Calculations on La$_2$NiCu [No. 11] with r2SCAN yield a bulk modulus B of 46 GPa.